Calculated properties

HSE06 ΔSCF on r2SCAN+rVV10 geometries run on bare amorphous InGaZnO4, surface Zn atom (bonded to 3 O, and to Cl of the adsorbate; 1.5 Å below the adsorbate-free surface's top heavy atom; one of 2 alike) beside reacted HCl (split into Cl (on Zn) and H (on O)), coverage 0.86 per nm² (remark: its lab check passed, but had no case like this; one small patch, and a learned potential made the glass; its calibration, in a metal, may not carry over; other products may be lower) finished: binding energy Eb of the zinc 2p3/2 level with respect to the vacuum level of the surface without adsorbates (calibrated to one measured line) = 1027.63 eV
r2SCAN ΔSCF on r2SCAN+rVV10 geometries run on bare wurtzite ZnO(10-10), surface Zn atom (bonded to 2 O, and to 2 Cl of the adsorbate; 1.4 Å above the adsorbate-free surface's top heavy atom) beside the adsorbed product of the step HfCl3* → HfCl2* + Cl* (earlier: HfCl4 dissociates at its bond to Cl), coverage 0.75 per nm² (remark: its lab check passed, but had no case like this; its calibration, in a metal, may not carry over; the product may have lower forms) finished: binding energy Eb of the zinc 2p3/2 level with respect to the vacuum level of the surface without adsorbates (calibrated to one measured line) = 1027.51 eV